Computed values

ωB97M-V//ωB97X-D3(BJ) gives gaseous AlHMe2 (name: hydridodimethylaluminium (DMAH)) a C 2p character of the orbital vacated on vertical ionization of 78 %, an Al 3p character of the orbital vacated on vertical ionization of 9 %, a H 1s character of the orbital vacated on vertical ionization of 6 %, a C 2s character of the orbital vacated on vertical ionization of 4 % and a √⟨r²⟩ of the orbital emptied upon vertical ionization of 1.9 Å.
ωB97M-V//ωB97X-D3(BJ) gives gaseous CdMe2 (name: dimethylcadmium) a C 2p character of the orbital vacated on vertical ionization of 88 %, a C 2s character of the orbital vacated on vertical ionization of 6 %, a hole-orbital weight outside the occupied free-atom shells (vertical ionization) of 5 % and a √⟨r²⟩ of the orbital emptied upon vertical ionization of 2.2 Å.